Relaxed structures from a DFT study of interstitial Cu at the As core of the 30° Shockley partial in AlAs (F-43m)

They can include metastable forms and reference structures, such as a clean host or a free molecule. Learned potentials proposed many of the starting structures, and made any amorphous part.

The defect in the dipole's cell (Al288As288Cu, charge +3), relaxed in r2SCAN:
577
Lattice="21.4726 -19.6914 0.9582 20.3661 19.6914 -0.876 0 0 16.0645" pbc="T T T"
As 12.514 9.415 -0.372
Al 14.851 10.228 -0.258
Al 28.766 10.234 -0.313
As 17.218 6.143 -0.202
As 24.183 6.133 -0.168
Al 19.544 6.953 -0.168
Al 26.489 6.955 -0.222
As 19.512 9.409 -0.187
As 26.462 9.407 -0.232
Al 21.832 10.221 -0.182
As 14.874 12.695 -0.239
As 21.83 12.68 -0.151
Al 17.209 13.506 -0.164
Al 24.143 13.491 -0.181
As 21.944 2.855 -0.083
Al 17.296 3.69 -0.131
Al 24.248 3.68 -0.105
As 17.271 15.97 -0.083
As 24.161 15.951 -0.108
Al 19.606 16.804 -0.055
Al 15.265 0.414 0.034
Al 22.073 0.401 0.043
As 13.017 -0.464 0.083
Al 26.906 -2.873 0.241
Al 13.022 -2.931 0.274
As 29.338 -6.956 0.389
As 31.686 -3.609 0.387
Al 10.741 -6.31 0.462
Al 31.666 -6.104 0.481
As 10.773 -3.889 0.465
As 8.399 -7.015 0.591
Al 6.093 -2.925 0.698
Al 34.044 -2.857 0.804
As 6.137 -0.446 0.818
Al 3.895 0.439 0.941
As 41.262 -0.422 1.045
Al 38.965 0.418 1.098
As 34.247 -0.395 1.165
As 4.218 2.882 1.192
Al 6.557 3.704 1.22
As 6.643 6.154 1.366
Al 34.575 3.779 1.461
As 34.592 6.216 1.503
Al 8.986 6.945 1.539
As 11.461 2.85 1.648
Al 11.346 10.257 1.611
As 9.628 -0.695 1.664
As 32.259 3.043 1.665
As 13.703 6.131 1.714
Al 29.948 7.013 1.66
As 29.94 9.455 1.676
Al 13.845 3.682 1.817
Al 27.701 3.7 1.846
As 20.707 6.133 1.848
As 27.659 6.152 1.78
Al 23.022 6.949 1.84
Al 16.044 6.954 1.793
As 16.019 9.414 1.764
As 22.989 9.404 1.824
Al 18.35 10.226 1.818
Al 25.302 10.216 1.785
As 18.361 12.688 1.847
As 25.291 12.671 1.812
As 18.462 2.86 1.899
As 25.414 2.859 1.908
Al 20.779 3.678 1.914
Al 20.685 13.506 1.866
As 20.734 15.968 1.946
Al 23.053 16.8 1.928
As 30.122 -0.426 2.028
Al 11.855 0.346 2.035
Al 25.557 0.406 2.031
As 16.315 -0.418 2.102
As 23.26 -0.424 2.054
Al 18.621 0.408 2.062
Al 32.264 0.674 2.104
As 18.76 -16.815 2.19
Al 21.079 -15.982 2.157
As 21.143 -13.525 2.239
Al 23.464 -12.704 2.249
As 21.083 -3.692 2.185
Al 16.447 -2.876 2.209
Al 23.398 -2.878 2.193
Al 16.539 -12.677 2.298
As 16.535 -10.228 2.326
As 23.491 -10.245 2.281
Al 18.85 -9.416 2.281
Al 25.817 -9.433 2.327
As 18.825 -6.961 2.266
As 25.812 -6.971 2.302
Al 14.185 -6.168 2.346
Al 21.142 -6.148 2.252
As 14.145 -3.707 2.302
As 28.102 -3.69 2.287
Al 30.429 -2.866 2.339
Al 28.139 -6.156 2.374
Al 9.55 -3.093 2.42
Cu 9.527 1.56 2.366
As 30.492 -10.274 2.469
Al 11.894 -9.447 2.459
As 11.881 -6.999 2.491
As 32.838 -6.954 2.518
Al 7.233 -6.223 2.612
Al 35.183 -6.173 2.718
As 7.232 -3.766 2.67
As 35.239 -3.705 2.796
Al 7.368 0.374 2.759
Al 37.596 -2.895 2.892
As 2.834 -0.425 2.962
Al 0.54 0.421 3.014
As 37.816 -0.436 3.09
Al 35.545 0.411 3.153
As 7.746 2.872 3.264
As 35.683 2.874 3.425
Al 33.437 7.01 3.532
As 10.177 6.124 3.59
As 12.515 9.421 3.644
Al 10.237 3.677 3.663
Al 31.105 3.847 3.684
As 31.106 6.267 3.665
Al 12.526 6.95 3.704
Al 28.777 10.241 3.701
As 28.867 2.877 3.847
As 17.213 6.135 3.816
As 24.19 6.136 3.847
Al 19.54 6.951 3.849
Al 26.495 6.964 3.793
As 19.513 9.409 3.828
As 26.469 9.417 3.783
Al 14.851 10.233 3.763
Al 21.834 10.225 3.835
As 14.869 12.7 3.781
Al 24.157 13.502 3.837
As 14.964 2.848 3.863
As 21.95 2.857 3.932
Al 17.297 3.679 3.893
Al 24.252 3.682 3.91
As 21.841 12.686 3.864
Al 17.204 13.506 3.857
As 17.257 15.969 3.944
As 24.204 15.968 3.909
Al 28.959 0.416 4.027
Al 19.59 16.801 3.966
As 19.805 -0.42 4.064
As 26.687 -0.429 4.073
Al 15.105 0.397 4.083
Al 22.103 0.404 4.053
As 22.222 -16.812 4.16
Al 17.625 -15.977 4.214
Al 24.55 -15.977 4.172
As 17.613 -3.696 4.214
As 24.577 -3.699 4.223
Al 19.919 -2.875 4.185
As 12.762 -0.435 4.195
As 17.674 -13.52 4.291
As 24.621 -13.522 4.262
Al 19.991 -12.698 4.255
Al 26.95 -12.71 4.328
As 20.003 -10.24 4.287
As 26.992 -10.247 4.349
Al 15.379 -9.423 4.346
Al 22.323 -9.425 4.286
As 15.357 -6.972 4.338
As 22.308 -6.967 4.268
Al 17.667 -6.152 4.276
Al 24.63 -6.158 4.296
Al 12.97 -2.893 4.299
Al 26.895 -2.88 4.262
As 13.071 -10.245 4.436
As 29.339 -6.955 4.405
As 31.699 -3.614 4.401
Al 29.325 -9.432 4.456
Al 10.691 -6.16 4.488
Al 31.67 -6.109 4.497
As 10.654 -3.662 4.513
As 8.394 -6.997 4.608
Al 6.158 -2.92 4.731
Al 34.069 -2.883 4.8
As 6.405 -0.45 4.851
Al 4.065 0.412 4.946
As 41.209 -0.425 5.078
Al 38.922 0.421 5.139
Al 32.233 0.675 5.09
As 34.375 -0.436 5.153
As 4.264 2.869 5.208
Al 6.597 3.69 5.354
As 6.662 6.145 5.379
Al 34.587 3.776 5.453
As 34.595 6.213 5.52
As 32.28 3.023 5.648
Al 8.999 6.946 5.582
Al 11.347 10.26 5.631
As 11.411 2.799 5.723
As 13.7 6.125 5.736
Al 29.945 7.019 5.694
As 29.938 9.458 5.698
Al 13.758 3.665 5.831
Al 27.696 3.703 5.844
As 27.656 6.155 5.796
Al 16.038 6.948 5.811
As 16.019 9.409 5.779
As 22.989 9.404 5.839
Al 18.35 10.224 5.834
Al 25.302 10.214 5.801
As 25.291 12.668 5.834
As 18.471 2.86 5.917
As 25.41 2.859 5.926
Al 20.784 3.679 5.929
As 20.709 6.134 5.863
Al 23.023 6.949 5.854
As 18.364 12.685 5.861
Al 20.688 13.505 5.879
Al 23.057 16.804 5.934
As 30.241 -0.386 6.018
Al 18.634 0.408 6.045
As 20.739 15.967 5.955
As 16.337 -0.425 6.061
As 23.247 -0.425 6.087
Al 25.54 0.406 6.07
As 18.75 -16.813 6.21
Al 21.07 -15.979 6.177
As 21.081 -3.693 6.208
Al 16.447 -2.881 6.211
Al 23.395 -2.879 6.213
As 21.139 -13.522 6.256
Al 16.541 -12.677 6.314
Al 23.46 -12.696 6.27
As 16.535 -10.227 6.348
As 23.491 -10.238 6.297
Al 18.85 -9.416 6.301
Al 25.818 -9.427 6.346
As 18.824 -6.961 6.289
As 25.818 -6.964 6.317
Al 14.19 -6.173 6.347
Al 21.14 -6.149 6.271
As 14.147 -3.717 6.285
As 28.118 -3.677 6.299
Al 30.445 -2.838 6.341
Al 11.656 0.387 6.269
Al 11.895 -9.453 6.444
As 11.886 -7.009 6.442
Al 28.145 -6.146 6.39
As 30.495 -10.273 6.487
As 32.837 -6.951 6.538
Al 7.232 -6.227 6.641
Al 9.532 -3.017 6.639
Al 35.179 -6.164 6.742
As 7.229 -3.779 6.725
As 35.225 -3.691 6.83
Al 37.581 -2.883 6.916
As 2.856 -0.419 6.92
Al 0.561 0.422 6.99
Al 7.368 0.435 6.976
As 37.744 -0.418 7.132
Al 35.461 0.466 7.223
As 9.541 -0.609 7.252
As 7.795 2.849 7.328
As 35.665 2.908 7.451
Al 33.432 7.016 7.547
As 10.176 6.093 7.615
Al 10.177 3.62 7.653
Al 31.106 3.768 7.682
As 31.12 6.21 7.675
Al 12.512 6.946 7.718
As 12.514 9.419 7.66
Al 28.766 10.234 7.719
As 17.22 6.143 7.832
Al 26.489 6.955 7.811
As 19.513 9.41 7.845
As 26.463 9.407 7.801
Al 14.851 10.229 7.776
As 14.874 12.696 7.793
As 14.975 2.859 7.857
As 28.851 2.892 7.858
Al 17.295 3.69 7.904
Al 24.249 3.68 7.928
As 24.184 6.133 7.865
Al 19.544 6.954 7.865
Al 21.833 10.223 7.851
As 21.832 12.681 7.882
Al 17.209 13.507 7.869
Al 24.145 13.495 7.853
As 17.27 15.971 7.95
As 24.166 15.954 7.927
Al 29.032 0.456 7.996
As 21.946 2.855 7.951
Al 19.605 16.804 7.978
As 12.998 -0.46 8.149
As 19.767 -0.417 8.086
As 26.749 -0.418 8.075
Al 15.246 0.416 8.073
Al 22.073 0.401 8.075
As 22.228 -16.811 8.167
Al 17.62 -15.974 8.236
Al 24.557 -15.981 8.182
As 17.595 -3.691 8.233
As 24.586 -3.693 8.237
Al 19.906 -2.872 8.202
As 17.673 -13.518 8.309
As 24.627 -13.524 8.27
Al 19.99 -12.697 8.274
Al 26.959 -12.715 8.346
As 20.006 -10.24 8.304
Al 22.326 -9.423 8.304
As 22.313 -6.965 8.284
Al 24.635 -6.153 8.311
Al 17.656 -6.148 8.294
Al 13.018 -2.926 8.309
Al 26.906 -2.873 8.273
As 26.994 -10.25 8.363
Al 15.369 -9.42 8.364
As 15.342 -6.965 8.358
As 29.338 -6.955 8.422
As 31.686 -3.608 8.42
As 13.052 -10.227 8.453
Al 29.326 -9.433 8.474
Al 10.743 -6.311 8.495
Al 31.666 -6.103 8.515
As 10.781 -3.899 8.5
As 8.402 -7.017 8.624
Al 6.097 -2.908 8.743
Al 34.044 -2.857 8.836
As 6.142 -0.434 8.886
Al 3.904 0.444 8.985
As 41.259 -0.422 9.079
Al 38.963 0.419 9.131
As 34.247 -0.394 9.197
As 4.234 2.886 9.233
Al 6.59 3.69 9.316
As 6.653 6.148 9.406
Al 34.574 3.779 9.493
As 34.591 6.216 9.536
Al 8.997 6.937 9.59
Al 11.345 10.257 9.646
As 11.448 2.82 9.701
As 32.258 3.044 9.697
As 13.71 6.141 9.745
Al 29.948 7.013 9.692
As 29.94 9.453 9.708
As 9.598 -0.615 9.785
Al 13.772 3.684 9.825
As 27.659 6.152 9.812
Al 16.043 6.958 9.825
As 16.022 9.417 9.796
Al 25.304 10.219 9.817
As 25.297 12.674 9.844
As 18.463 2.861 9.933
As 25.414 2.859 9.941
Al 20.779 3.679 9.947
Al 27.701 3.7 9.878
As 20.708 6.134 9.881
Al 23.022 6.95 9.872
As 22.991 9.406 9.856
Al 18.351 10.229 9.85
As 18.362 12.69 9.879
Al 20.686 13.507 9.898
As 20.735 15.969 9.979
Al 23.054 16.801 9.96
As 16.315 -0.416 10.133
As 23.261 -0.424 10.086
As 30.122 -0.426 10.061
Al 11.789 0.403 10.075
Al 18.619 0.41 10.093
Al 25.557 0.406 10.063
Al 32.264 0.674 10.136
As 18.759 -16.814 10.221
Al 21.078 -15.981 10.189
As 21.083 -3.692 10.217
Al 16.444 -2.873 10.242
Al 23.398 -2.878 10.225
As 21.143 -13.524 10.271
Al 16.539 -12.677 10.33
Al 23.465 -12.704 10.284
As 23.491 -10.244 10.313
Al 18.849 -9.416 10.314
As 18.825 -6.962 10.299
As 25.812 -6.97 10.334
Al 21.141 -6.148 10.284
As 14.145 -3.707 10.334
As 28.102 -3.689 10.319
As 16.534 -10.228 10.359
Al 25.816 -9.432 10.36
Al 14.185 -6.166 10.378
Al 28.138 -6.154 10.406
Al 9.562 -3.019 10.422
Al 30.429 -2.866 10.371
As 30.494 -10.278 10.504
Al 11.895 -9.45 10.492
As 11.884 -7.004 10.523
As 32.838 -6.953 10.551
Al 7.238 -6.212 10.643
As 7.254 -3.76 10.698
Al 35.182 -6.172 10.751
As 35.238 -3.704 10.828
Al 7.499 0.412 10.765
Al 37.595 -2.894 10.924
As 2.83 -0.425 10.996
Al 0.539 0.422 11.047
As 37.815 -0.435 11.123
Al 35.544 0.411 11.185
As 7.821 2.821 11.298
As 35.681 2.875 11.457
Al 10.187 3.598 11.631
As 10.182 6.078 11.622
Al 33.437 7.011 11.566
Al 31.105 3.847 11.716
As 31.106 6.267 11.698
Al 12.512 6.941 11.728
As 12.513 9.416 11.676
Al 28.777 10.241 11.732
As 17.214 6.135 11.847
Al 26.495 6.964 11.825
As 26.47 9.417 11.815
Al 14.848 10.231 11.793
As 14.868 12.698 11.814
As 14.95 2.857 11.871
As 28.868 2.877 11.88
Al 17.282 3.679 11.921
Al 24.251 3.682 11.943
As 24.19 6.136 11.879
Al 19.539 6.951 11.881
As 19.514 9.41 11.86
Al 21.835 10.226 11.867
As 21.843 12.688 11.896
Al 17.203 13.506 11.889
Al 24.16 13.506 11.866
As 24.212 15.972 11.938
As 21.949 2.857 11.965
As 17.256 15.969 11.976
Al 19.589 16.8 11.998
As 19.807 -0.42 12.093
As 26.687 -0.428 12.106
Al 15.098 0.41 12.105
Al 22.104 0.404 12.084
Al 28.959 0.416 12.059
As 22.218 -16.811 12.191
Al 17.623 -15.977 12.246
Al 24.548 -15.98 12.204
As 17.612 -3.696 12.246
Al 19.919 -2.874 12.217
As 12.762 -0.432 12.202
As 17.673 -13.519 12.323
As 24.624 -13.523 12.294
Al 19.99 -12.697 12.287
As 20.003 -10.24 12.319
Al 22.323 -9.424 12.318
As 22.307 -6.966 12.3
Al 17.667 -6.151 12.309
Al 24.63 -6.157 12.327
As 24.576 -3.698 12.255
Al 12.963 -2.888 12.326
Al 26.895 -2.879 12.295
Al 26.955 -12.708 12.361
As 26.992 -10.245 12.38
Al 15.379 -9.423 12.379
As 15.357 -6.972 12.37
As 29.339 -6.954 12.437
As 31.699 -3.614 12.434
As 13.07 -10.245 12.47
Al 29.325 -9.431 12.486
Al 10.69 -6.156 12.513
Al 31.67 -6.109 12.53
As 10.651 -3.666 12.52
As 8.396 -6.998 12.637
Al 6.167 -2.905 12.746
Al 34.069 -2.883 12.833
As 6.425 -0.436 12.839
Al 4.082 0.413 12.964
As 41.206 -0.426 13.11
Al 32.233 0.675 13.123
As 34.375 -0.436 13.186
Al 38.92 0.421 13.171
As 4.261 2.868 13.237
Al 6.605 3.678 13.289
As 6.66 6.139 13.408
Al 34.588 3.776 13.486
As 34.595 6.213 13.553
Al 8.997 6.941 13.586
As 11.404 2.794 13.728
As 32.28 3.023 13.681
Al 29.945 7.019 13.727
As 29.938 9.459 13.731
Al 11.346 10.257 13.66
Al 13.748 3.664 13.842
As 13.699 6.124 13.762
As 27.656 6.156 13.828
Al 16.036 6.947 13.839
As 16.019 9.409 13.81
Al 25.301 10.214 13.833
As 18.465 2.861 13.944
Al 27.696 3.704 13.876
As 20.708 6.134 13.895
Al 23.023 6.948 13.886
As 22.989 9.403 13.871
Al 18.349 10.223 13.865
As 18.364 12.685 13.892
As 25.29 12.668 13.864
Al 20.688 13.505 13.91
As 25.41 2.859 13.958
Al 20.781 3.679 13.96
As 20.74 15.967 13.985
Al 23.059 16.803 13.958
As 16.34 -0.423 14.081
As 23.247 -0.425 14.119
As 30.24 -0.386 14.051
Al 18.636 0.409 14.074
Al 25.54 0.406 14.102
As 18.747 -16.813 14.242
Al 21.067 -15.979 14.206
As 21.081 -3.692 14.24
Al 16.445 -2.879 14.241
Al 23.395 -2.879 14.245
As 21.138 -13.521 14.288
Al 16.541 -12.677 14.347
Al 23.46 -12.696 14.298
As 23.49 -10.238 14.328
Al 18.85 -9.416 14.333
As 18.824 -6.961 14.321
As 25.817 -6.962 14.349
Al 21.14 -6.149 14.304
As 14.145 -3.716 14.312
As 28.118 -3.676 14.331
Al 11.676 0.395 14.266
As 16.535 -10.227 14.38
Al 25.817 -9.425 14.375
Al 14.189 -6.173 14.378
Al 28.145 -6.145 14.421
Al 30.445 -2.837 14.374
As 30.494 -10.276 14.515
Al 11.894 -9.45 14.478
As 11.883 -7.004 14.473
As 32.837 -6.953 14.57
Al 9.535 -3.033 14.641
Al 7.232 -6.228 14.667
As 7.229 -3.779 14.745
Al 35.178 -6.165 14.774
As 35.225 -3.692 14.863
Al 37.581 -2.884 14.948
As 2.859 -0.42 14.938
Al 0.563 0.421 15.018
Al 7.37 0.434 14.97
As 9.554 -0.613 15.216
As 37.744 -0.418 15.165
Al 35.461 0.465 15.256
As 7.78 2.853 15.326
As 35.665 2.907 15.483
Al 10.154 3.638 15.628
As 10.171 6.103 15.635
Al 33.432 7.017 15.58
Al 31.106 3.768 15.715
As 31.12 6.211 15.707
Al 12.513 6.942 15.741
As 14.97 2.855 15.879
As 28.851 2.892 15.89
Al 29.032 0.456 16.028
As 19.766 -0.417 16.118
As 26.748 -0.418 16.108
As 22.223 -16.812 16.197
Al 24.549 -15.981 16.199
Al 19.906 -2.872 16.233
Al 17.621 -15.974 16.269
As 17.673 -13.518 16.341
As 24.624 -13.524 16.299
Al 19.99 -12.697 16.305
As 20.007 -10.24 16.336
Al 22.326 -9.423 16.335
As 22.313 -6.965 16.317
Al 24.635 -6.153 16.343
Al 17.656 -6.148 16.326
As 17.595 -3.69 16.263
As 24.586 -3.693 16.27
Al 26.955 -12.712 16.362
As 26.992 -10.248 16.392
Al 15.369 -9.419 16.396
As 15.341 -6.964 16.39
As 13.051 -10.225 16.485
Al 29.325 -9.433 16.499
